Simulation summary

compound & system & method & remark & solute binding energy at the most stable site relative to a substitutional site in bulk Ru, negative if bound [eV] \\
\hline
Si-decorated (21$\bar{3}$1) twin boundary in hcp Ru & one solute per 0.93 nm² of boundary area & RPBE & the same calculation in r2SCAN missed its lab check & -1.08 \\